DFT results

r2SCAN+rVV10 run on monoclinic MnNbS5 (P21/m, No. 11), (101) surface, S termination above S, S and S finished: surface energy = 0.4 J/m²
r2SCAN with HSE06 band edges run on rhombohedral CaY2ZrO6 (R3, No. 146), magnesium atom occupying an yttrium lattice site (Mg_{Y}), 3a site at x = 0, y = 0, z = 0.22, growth conditions giving the lowest defect formation energy finished: formation energy with Fermi level in mid gap = 0.25 eV
DFT-r2SCAN run on monoclinic LiTa3O8 (P21/c, No. 14), (001) surface, O termination above O finished: filled surface states above valence top = 0.49 eV, tensile surface stress averaged over directions = 0.4 N/m
DFT-r2SCAN run on Gd5Au2Sb (I4/mcm), (101) surface, ending in Au over Gd finished: work function = 3.4 eV
DFT-r2SCAN run on orthorhombic LiBa3Ru2O9 (Cmcm, No. 63), (110) surface, Li0.5Ba (out of Li2Ba2) termination above O finished: work function = 3.8 eV
r2SCAN with HSE06 band edges run on icosahedral boron arsenide (B6As), oxygen atom occupying an arsenic lattice site (O_{As}), optimal growth conditions for forming the defect finished: formation energy with Fermi level in mid gap = 3.89 eV
DFT-HSE06 run on cubic Sc2O3 (Ia-3), Mn on Sc's site, site 24d at 0.29 0 0.25 finished: transition level above valence band (+1/0) = 1.74 eV, transition level below conduction band (+1/0) = 3.98 eV, transition level above valence band (0/-1) = 3.00 eV, transition level below conduction band (0/-1) = 2.72 eV
r2SCAN with HSE06 band edges run on trigonal caesium hexafluorozirconate (Cs2ZrF6) (P-3m1, No. 164) (remark: only lower bounds) finished: p type limit above valence band = 1.12 eV, n type limit below conduction band = 0.37 eV
DFT-r2SCAN run on tetragonal Pd3Pt2Ag (P4/mmm, No. 123), (100) surface, Pt (out of Pt2Ag) termination above 2 Pd (out of 3 Pd) and Pt2Ag finished: work function = 5.1 eV
r2SCAN with HSE06 band edges run on trigonal Mg2ZnP2 (P3m1, No. 156), lithium atom occupying a zinc lattice site (Li_{Zn}), optimal growth conditions for forming the defect finished: formation energy with Fermi level in mid gap = 0.26 eV
DD-RSH-CAM run on monoclinic ordered AgInSe0.5S1.5 (C2, No. 5), nitrogen atom occupying a sulfur lattice site (N_{S}), site multiplicity 2, Wyckoff letter b, coordinates 0, 0.25, 0.5 finished: transition level above valence band (0/-1) = 0.80 eV, transition level below conduction band (0/-1) = 0.98 eV
DFT-r2SCAN run on Ca0.5Sr1.5SiO4 (P21/c, No. 14), disordered solid solution finished: formation energy = -3.3 eV per atom